DFT results

r2SCAN meta-GGA predicts that Hf3Ti2W (Cmmm, #65) (remark: doubtful: the cell and its end members may not have kept one structure) has an enthalpy of mixing ΔH_mix from the Cmmm end members Ti5W and Hf5W of 44.16 meV/atom.